Calculated properties

Crystal; Space group; System; Theory; Remark; Result
ZrSnSe2S2; P-4; +0.8% biaxial strain in the (110) plane; DFT (r2SCAN); doubtful; hole mass (harmonic mean over directions) 1.579 m_e
GaVO4; I41/amd; -; DFT (r2SCAN); -; "hole mass (harmonic mean over directions) 1.884 m_e; median energy of the optical transitions 6.146 eV"
Li₃Cs₃As₂; R3̄m; -; DFT (r2SCAN); -; hole mass (harmonic mean over directions) 1.941 m_e
C₅H₁₀CdN₄O₄S₂; P2₁2₁2₁; at p = 6 GPa; mTASK; doubtful; hole mass (harmonic mean over directions) 3.945 m_e
AgRbCsSb; P2₁/m; -; rSCAN; -; hole mass (harmonic mean over directions) 1.974 m_e
ZnPbOTe; P6₃mc; -; DFT (r2SCAN); -; hole mass (harmonic mean over directions) 0.344 m_e
RbCsO₂; C2/c; using the CsKO₂ cell parameters; DFT (LDA); -; hole mass (harmonic mean over directions) 3.772 m_e
tetragonal BiOBr; -; biaxial ε_∥ = -3%, (001) plane; PBEsol+D3(BJ); -; hole mass (harmonic mean over directions) 1.162 m_e